Simulation summary

Formula, Space group, System, Functional, Remark, Result
C₂H₆BiN₉OS, P1̄, n-type carriers, r2SCAN+SOC, -, highest power factor over relaxation time (300 K) 7.0 ×10¹⁰ W/(m K² s); highest power factor over relaxation time (600 K) 6.4 ×10¹⁰ W/(m K² s); highest power factor over relaxation time (900 K) 6.0 ×10¹⁰ W/(m K² s)
YIn3S6, P21/m, holes, r2SCAN+SOC, -, highest power factor over relaxation time (300 K) 9.9 ×10¹⁰ W/(m K² s); highest power factor over relaxation time (600 K) 15 ×10¹⁰ W/(m K² s); highest power factor over relaxation time (900 K) 17 ×10¹⁰ W/(m K² s)
CaAg₂GeSe₄, I222, hole carriers, HSE06+SOC, -, highest power factor over relaxation time (300 K) 3.1 ×10¹⁰ W/(m K² s); highest power factor over relaxation time (600 K) 8.7 ×10¹⁰ W/(m K² s); highest power factor over relaxation time (900 K) 16 ×10¹⁰ W/(m K² s)
Ga₂SnTe, I4̄2d, n-type carriers, HSE06+SOC, -, "highest power factor over relaxation time (with a coefficient of at least 100 microvolt per K, 300 K) 11 ×10¹⁰ W/(m K² s)"
o-P₂O₅, -, hole carriers, r2SCAN+SOC, "The holes are so heavy that they may hop rather than move in bands, which the calculation assumes", highest power factor over relaxation time (300 K) 9.0 ×10¹⁰ W/(m K² s); highest power factor over relaxation time (600 K) 10 ×10¹⁰ W/(m K² s); highest power factor over relaxation time (900 K) 10 ×10¹⁰ W/(m K² s)
Sn₃TeSeS, P2₁/m, n-type carriers, r2SCAN+SOC, "The undoped crystal's own electrons and holes change the coefficient by 10 μV/K or more up to 10¹⁸ per cm³ at 600 K and up to 10¹⁹ at 900 K, and the second set's often at heavier doping and lower temperature too. Those values hang on the gap, and on giving electrons and holes the same relaxation time. r2SCAN usually makes a gap too narrow. HSE06 gives these bands a gap of 0.54 eV", highest power factor over relaxation time (300 K) 4.4 ×10¹⁰ W/(m K² s); highest power factor over relaxation time (600 K) 15 ×10¹⁰ W/(m K² s); highest power factor over relaxation time (900 K) 29 ×10¹⁰ W/(m K² s)
Sr4BiNTe, I4mm, holes, r2SCAN+SOC, "The undoped crystal's own electrons and holes change the coefficient by 10 μV/K or more up to 10¹⁸ per cm³ at 900 K, and the second set's often at heavier doping and lower temperature too. Those values hang on the gap, and on giving electrons and holes the same relaxation time. r2SCAN usually makes a gap too narrow. HSE06 gives these bands a gap of 0.94 eV", highest power factor over relaxation time (300 K) 3.7 ×10¹⁰ W/(m K² s); highest power factor over relaxation time (600 K) 13 ×10¹⁰ W/(m K² s); highest power factor over relaxation time (900 K) 27 ×10¹⁰ W/(m K² s)
Y₄Si₂O₇S₃, I4₁/amd, n-type carriers, HSE06, -, highest power factor over relaxation time (300 K) 5.2 ×10¹⁰ W/(m K² s); highest power factor over relaxation time (600 K) 9.9 ×10¹⁰ W/(m K² s); highest power factor over relaxation time (900 K) 11 ×10¹⁰ W/(m K² s)
Ba₂V₂O₇, C2/m, hole carriers, r2SCAN+SOC, -, highest power factor over relaxation time (300 K) 9.7 ×10¹⁰ W/(m K² s); highest power factor over relaxation time (600 K) 13 ×10¹⁰ W/(m K² s); highest power factor over relaxation time (900 K) 14 ×10¹⁰ W/(m K² s)
CaSnSeS, Pmm2, electrons, HSE06+SOC, -, highest power factor over relaxation time (300 K) 3.2 ×10¹⁰ W/(m K² s); highest power factor over relaxation time (600 K) 14 ×10¹⁰ W/(m K² s); highest power factor over relaxation time (900 K) 36 ×10¹⁰ W/(m K² s)
Cd₄Te₂SeS, I4̄2m, n-type carriers, r2SCAN+SOC, -, highest power factor over relaxation time (300 K) 1.2 ×10¹⁰ W/(m K² s); highest power factor over relaxation time (600 K) 3.4 ×10¹⁰ W/(m K² s); highest power factor over relaxation time (900 K) 6.2 ×10¹⁰ W/(m K² s)
AgIn₂AsS₂, I4̄m2, n-type carriers, r2SCAN+SOC, "The undoped crystal's own electrons and holes change the coefficient by 10 μV/K or more up to 10¹⁸ per cm³ at 600 K and up to 10¹⁹ at 900 K, and the second set's often at heavier doping and lower temperature too. Those values hang on the gap, and on giving electrons and holes the same relaxation time. r2SCAN usually makes a gap too narrow. HSE06 gives these bands a gap of 0.77 eV", highest power factor over relaxation time (300 K) 0.92 ×10¹⁰ W/(m K² s); highest power factor over relaxation time (600 K) 2.7 ×10¹⁰ W/(m K² s); highest power factor over relaxation time (900 K) 5.3 ×10¹⁰ W/(m K² s)
BaCaMgAs2, Cmc21, holes, r2SCAN+SOC, "The undoped crystal's own electrons and holes change the coefficient by 10 μV/K or more up to 10¹⁸ per cm³ at 900 K, and the second set's often at heavier doping and lower temperature too. Those values hang on the gap, and on giving electrons and holes the same relaxation time. r2SCAN usually makes a gap too narrow. HSE06 gives these bands a gap of 1.19 eV", highest power factor over relaxation time (300 K) 3.6 ×10¹⁰ W/(m K² s); highest power factor over relaxation time (600 K) 11 ×10¹⁰ W/(m K² s); highest power factor over relaxation time (900 K) 20 ×10¹⁰ W/(m K² s)
KCu3Te2, C2/m, electrons, HSE06+SOC, -, "highest power factor over relaxation time (with a coefficient of at least 100 microvolt per K, 300 K) 11 ×10¹⁰ W/(m K² s)"
Rh₂MoO₆, P4₂/mnm, hole carriers, r2SCAN+SOC, "The undoped crystal's own electrons and holes change the coefficient by 10 μV/K or more up to 10²¹ per cm³ at 300 K, up to 10²¹ at 600 K and up to 10²¹ at 900 K, and the second set's often at heavier doping and lower temperature too. Those values, of which some even have their sign reversed, hang on the overlap, and on giving electrons and holes the same relaxation time. r2SCAN can close a real gap. HSE06 gives these bands a gap of 0.63 eV", highest power factor over relaxation time (300 K) 5.6 ×10¹⁰ W/(m K² s); highest power factor over relaxation time (600 K) 1.2 ×10¹⁰ W/(m K² s)
Ca₆Se₅S, C2/m, n-type carriers, r2SCAN+SOC, -, highest power factor over relaxation time (300 K) 11 ×10¹⁰ W/(m K² s); highest power factor over relaxation time (600 K) 29 ×10¹⁰ W/(m K² s); highest power factor over relaxation time (900 K) 50 ×10¹⁰ W/(m K² s)